cubic FrTlCl3 (francium thallium chloride) (space group Fm-3m, no. 225) | DFT (PBEsol) | C44: 3.90 GPa | νH: 0.343 | longitudinal wave velocity of the polycrystalline aggregate: 2.396 km/s | polycrystalline shear wave velocity: 1.173 km/s | Debye temperature from elastic constants: 121.2 K
tetragonal intermetallic VMo8 (space group I4/mmm, no. 139) | SevenNet-0 (machine-learned potential) | C44: 3.71 GPa | νH: 0.470 | longitudinal wave velocity of the polycrystalline aggregate: 5.242 km/s | polycrystalline shear wave velocity: 1.254 km/s | Debye temperature from elastic constants: 170.6 K
trigonal intermetallic Co3Ni3Cu4 (space group P3m1, no. 156) | MACE-MPA-0 (machine-learned potential) | C44: 53.86 GPa | νH: 0.315
LuGaB2O6 (space group R-3) | SevenNet-l3i5 (machine-learned potential) | C44: 70.88 GPa | νH: 0.294
tetragonal MnCu4S5 (manganese copper sulfide) (space group I-4, no. 82) | MACE-MPA-0 (machine-learned potential) | C44: 32.61 GPa | νH: 0.367 | longitudinal wave velocity of the polycrystalline aggregate: 4.755 km/s | polycrystalline shear wave velocity: 2.176 km/s | Debye temperature from elastic constants: 278.8 K
orthorhombic BaAgO2 (barium silver oxide) (space group Cmmm, no. 65) | MACE-MPA-0 (machine-learned potential) | C44: 31.41 GPa | νH: 0.263 | longitudinal wave velocity of the polycrystalline aggregate: 4.487 km/s | polycrystalline shear wave velocity: 2.546 km/s | Debye temperature from elastic constants: 324.1 K
tetragonal intermetallic MnAl4 (space group I4/m, no. 87) | MACE-MPA-0 (machine-learned potential) | C44: 71.14 GPa | νH: 0.218 | longitudinal wave velocity of the polycrystalline aggregate: 6.688 km/s | polycrystalline shear wave velocity: 4.018 km/s | Debye temperature from elastic constants: 548.9 K
trigonal ScZr2N3 (scandium zirconium nitride) (space group P-3m1, no. 164) | SevenNet-0 (machine-learned potential) | C44: 122.6 GPa | νH: 0.311 | longitudinal wave velocity of the polycrystalline aggregate: 7.896 km/s | polycrystalline shear wave velocity: 4.133 km/s | Debye temperature from elastic constants: 601.2 K
tetragonal TiW4Si10 (titanium tungsten silicide) (space group I4/mmm, no. 139) | PET-OMat-S (machine-learned potential) | C44: 164.8 GPa | νH: 0.202
tetragonal GaGe2Bi (space group I-42d, no. 122) | PET-OMat-S (machine-learned potential) | C44: 31.78 GPa | νH: 0.252 | longitudinal wave velocity of the polycrystalline aggregate: 3.471 km/s | polycrystalline shear wave velocity: 2.000 km/s | Debye temperature from elastic constants: 215.7 K
tetragonal intermetallic Hf3Ru2Ga (space group P4/mmm, no. 123) | PET-OMAD-S (machine-learned potential) | C44: 68.47 GPa | νH: 0.334 | longitudinal wave velocity of the polycrystalline aggregate: 4.295 km/s | polycrystalline shear wave velocity: 2.145 km/s | Debye temperature from elastic constants: 278.8 K
hexagonal Nb2WCN2 (space group P-6m2, no. 187) | PET-MAD-S 1.6 (machine-learned potential) | C44: 155.8 GPa | νH: 0.236 | longitudinal wave velocity of the polycrystalline aggregate: 6.978 km/s | polycrystalline shear wave velocity: 4.103 km/s | Debye temperature from elastic constants: 610.4 K
tetragonal intermetallic Zr5VRu4 (space group P4/mmm, no. 123) | SevenNet-0 (machine-learned potential) (remark: not the ground state) | C44: 21.98 GPa | νH: 0.427 | longitudinal wave velocity of the polycrystalline aggregate: 4.897 km/s | polycrystalline shear wave velocity: 1.751 km/s | Debye temperature from elastic constants: 227.3 K
rhombohedral intermetallic BaLa2Co (space group R3m, no. 160) | PET-OMat-S (machine-learned potential) | C44: 10.52 GPa | νH: 0.267 | longitudinal wave velocity of the polycrystalline aggregate: 2.473 km/s | polycrystalline shear wave velocity: 1.395 km/s | Debye temperature from elastic constants: 138.1 K
cubic intermetallic LaYAgZn (space group F-43m, no. 216) | DFT (PBEsol) | C44: 32.41 GPa | νH: 0.334 | longitudinal wave velocity of the polycrystalline aggregate: 3.693 km/s | polycrystalline shear wave velocity: 1.846 km/s | Debye temperature from elastic constants: 212.7 K
trigonal In6N3PAs2 (space group P31m, no. 157) | SevenNet-l3i5 (machine-learned potential) | C44: 17.57 GPa | νH: 0.361 | empirical Vickers hardness estimate: 3.355 GPa | longitudinal wave velocity of the polycrystalline aggregate: 4.163 km/s | polycrystalline shear wave velocity: 1.944 km/s | Debye temperature from elastic constants: 234.5 K
InGa4As5 (space group I-4m2) | DFT (PBEsol) | C44: 48.51 GPa | νH: 0.256 | empirical Vickers hardness estimate: 5.810 GPa | longitudinal wave velocity of the polycrystalline aggregate: 4.666 km/s | polycrystalline shear wave velocity: 2.674 km/s | Debye temperature from elastic constants: 307.9 K
trigonal SrCaAg2As2 (strontium calcium silver arsenide) (space group P-3m1, no. 164) | DFT (PBEsol) | C44: 29.80 GPa | νH: 0.258 | longitudinal wave velocity of the polycrystalline aggregate: 4.162 km/s | polycrystalline shear wave velocity: 2.376 km/s | Debye temperature from elastic constants: 277.3 K
rhombohedral In6PAs5 (space group R3, no. 146) | PET-OMAD-S+D3(BJ) (machine-learned potential) | C44: 21.70 GPa | νH: 0.319 | empirical Vickers hardness estimate: 3.766 GPa | longitudinal wave velocity of the polycrystalline aggregate: 4.083 km/s | polycrystalline shear wave velocity: 2.104 km/s | Debye temperature from elastic constants: 234.2 K
FeGa2Al6 (space group P-62m) | SevenNet-l3i5 (machine-learned potential) | C44: 10.63 GPa | νH: 0.423 | longitudinal wave velocity of the polycrystalline aggregate: 4.566 km/s | polycrystalline shear wave velocity: 1.667 km/s | Debye temperature from elastic constants: 225.1 K
tetragonal intermetallic TiV3 (space group P4/nmm, no. 129) | MEAM (force field) | C44: 72.65 GPa | νH: 0.258
monoclinic intermetallic CoNiCu3 (space group Cm, no. 8) | EAM (force field) | C44: 53.49 GPa | νH: 0.297 | longitudinal wave velocity of the polycrystalline aggregate: 4.954 km/s | polycrystalline shear wave velocity: 2.662 km/s | Debye temperature from elastic constants: 392.2 K
tetragonal W3Si4 (tungsten silicide) (space group I4/mmm, no. 139) | PET-MAD-S 1.6 (machine-learned potential) | C44: 200.5 GPa | νH: 0.203 | longitudinal wave velocity of the polycrystalline aggregate: 6.131 km/s | polycrystalline shear wave velocity: 3.745 km/s | Debye temperature from elastic constants: 514.9 K
hexagonal Sc6IrAs2 (scandium iridium arsenide) (space group P-62m, no. 189) | PET-MAD-S 1.6 (machine-learned potential) | C44: 57.63 GPa | νH: 0.288 | longitudinal wave velocity of the polycrystalline aggregate: 4.937 km/s | polycrystalline shear wave velocity: 2.692 km/s | Debye temperature from elastic constants: 329.0 K